DFT results

- ligand exchange between [SiO2(OH)2]²⁻ and C2H6O2 in water (yielding [SiO2(C2H5O2)(OH)]²⁻ + H2O), ligand, in any protonation state: ethylene glycol: r2SCAN-D4/SMD//B3LYP-D4 with 12 explicit outer waters (remark: not checked against measurements, and ωB97M-V/SMD's mean absolute error on binding constants is 1.8 log units) decimal logarithm of the equilibrium constant K at 25 °C 0.4